Calculations on the (100) surface of SnHg3S4 (I-42m) (6.0 Å film) with hybrid DFT (HSE06) (remark: doubtful: it includes the strain energy of another functional's geometry) yield a γ_surf of 0.11 J/m².

With HSEsol, we obtain for a (110) slab of tetragonal CuPdV3 (No. 107) (film thickness 8.5 Å) (remark: doubtful: it includes the strain energy of another functional's geometry) a γ_surf of 2.40 J/m².

With SevenNet-0 (machine-learned potential), we obtain for the (100) surface of ZrMn2B2 (I4/mmm) (11.8 Å film) a γ_surf of 2.73 J/m².

Calculations on the (11-20) surface of VSnO2 (R-3m) (6.1 Å film) with DFT-PBEsol yield a γ_surf of 0.63 J/m².

With DFT (LDA), we obtain for the (100) surface of Sn4GeTe5 (I4) (14.7 Å film) (remark: doubtful: it includes the strain energy of another functional's geometry) a γ_surf of 0.36 J/m².

Calculations on the (100) surface of BaY2NiO5 (Immm) (5.6 Å film) with MACE-MPA-0 (machine-learned potential) (remark: not the ground state) yield a γ_surf of 1.31 J/m².

With hybrid DFT (HSE06), we obtain for a (010) slab of orthorhombic Pd4Pt3Hf (No. 71) (film thickness 4.0 Å) (remark: doubtful: it includes the strain energy of another functional's geometry) a γ_surf of 1.83 J/m².

Calculations on the (110) surface of Ru4Ir4Co (I4/mmm) (11.3 Å film) with hybrid DFT (HSE06) (remark: doubtful: it includes the strain energy of another functional's geometry) yield a γ_surf of 3.63 J/m².

With DFT-PBEsol, we obtain for a (001) slab of monoclinic AgCaSr (No. 12) (film thickness 7.2 Å) a γ_surf of 0.58 J/m².

With r²SCAN+SOC, we obtain for a (100) slab of monoclinic Bi3Pd2Sr2 (No. 12) (film thickness 10.6 Å) (remark: doubtful: it includes the strain energy of another functional's geometry) a γ_surf of 0.38 J/m².

With PET-MAD-S 1.6 (machine-learned potential), we obtain for a (100) slab of triclinic Al5Ag4 (No. 2) (film thickness 8.1 Å) a γ_surf of 1.11 J/m².

Calculations on the (100) surface of Hf2RuSi2 (P4/mbm) (12.5 Å film) with DFT (r2SCAN) yield a γ_surf of 2.44 J/m².

With SevenNet-0 (machine-learned potential), we obtain for the (010) surface of Zr2CoGe2 (C2/m) (7.9 Å film) a γ_surf of 1.70 J/m².

Calculations on a (010) slab of orthorhombic IrYGe (No. 62) (film thickness 8.5 Å) with HISS (remark: doubtful: it includes the strain energy of another functional's geometry) yield a γ_surf of 1.77 J/m².

Calculations on a (010) slab of monoclinic Ba2N2At (No. 15) (film thickness 8.8 Å) with PET-MAD-S 1.6 (machine-learned potential) yield a γ_surf of 0.45 J/m².

Calculations on a (11-20) slab of trigonal Ni3CoRu2 (No. 156) (film thickness 5.2 Å) with PET-OMat-S (machine-learned potential) yield a γ_surf of 2.51 J/m².

Calculations on a (100) slab of tetragonal Ti4N3 (No. 139) (film thickness 8.4 Å) with DFT (r2SCAN) yield a γ_surf of 1.65 J/m².

Calculations on a (010) slab of M-type gadolinium tantalate (No. 15) (film thickness 5.5 Å) with CHGNet 0.3.0 (machine-learned potential) yield a γ_surf of 0.94 J/m².

Calculations on a (100) slab of tetragonal IrBa2O4 (No. 139) (film thickness 6.0 Å) with SCAN+rVV10 (remark: doubtful: it includes the strain energy of another functional's geometry) yield a γ_surf of 1.25 J/m².

Calculations on a (11-20) slab of rhombohedral ordered Cd0.25Hg0.75S0.5Te0.5 (No. 160) (film thickness 10.9 Å) with hybrid DFT (HSE06) (remark: doubtful: it includes the strain energy of another functional's geometry) yield a γ_surf of 0.10 J/m².

With hybrid DFT (HSE06), we obtain for a (001) slab of celestine (strontium sulfate) (No. 62) (film thickness 10.3 Å) a γ_surf of 0.40 J/m².

Calculations on a (11-20) slab of hexagonal BaGeAs (No. 187) (film thickness 4.6 Å) with DFT-PBEsol yield a γ_surf of 0.47 J/m².

Calculations on the (010) surface of BaAuSbSe3 (P21/m) (8.1 Å film) with DFT (r2SCAN) yield a γ_surf of 0.12 J/m².

Calculations on a (001) slab of ullmannite-type BiIrSe (film thickness 12.6 Å) with HSE12s+SOC (remark: doubtful: it includes the strain energy of another functional's geometry) yield a γ_surf of 1.01 J/m².

Calculations on a (100) slab of alpha-tungsten monoboride (film thickness 7.8 Å) with optB88-vdW (remark: doubtful: it includes the strain energy of another functional's geometry) yield a γ_surf of 3.77 J/m².

Calculations on the (010) surface of Ga2Ti2O7 (P21/c) (9.8 Å film) with hybrid DFT (HSE06) yield a γ_surf of 0.86 J/m².

Calculations on a (110) slab of cubic CoRuZrSc (No. 216) (film thickness 11.2 Å) with DFT (LDA) (remark: doubtful: it includes the strain energy of another functional's geometry) yield a γ_surf of 2.20 J/m².

With hybrid DFT (HSE06), we obtain for a (100) slab of orthorhombic BiSb3Te6 (No. 44) (film thickness 8.7 Å) (remark: doubtful: it includes the strain energy of another functional's geometry) a γ_surf of 0.04 J/m².

With PBEsol+D3(BJ), we obtain for the (010) surface of Al3B2P4As (Cm) (7.1 Å film) (remark: doubtful: it includes the strain energy of another functional's geometry) a γ_surf of 1.22 J/m².

With HISS, we obtain for a (001) slab of tetragonal Mn4NbP2 (No. 136) (film thickness 7.2 Å) (remark: doubtful: it includes the strain energy of another functional's geometry) a γ_surf of 2.67 J/m².

Calculations on a (100) slab of monoclinic Sn2BaTe3 (No. 15) (film thickness 14.0 Å) with DFT (LDA) (remark: doubtful: it includes the strain energy of another functional's geometry) yield a γ_surf of 0.35 J/m².

With BEEF-vdW, we obtain for a (110) slab of tetragonal La4SrSe5 (No. 139) (film thickness 12.1 Å) (remark: doubtful: it includes the strain energy of another functional's geometry) a γ_surf of 0.54 J/m².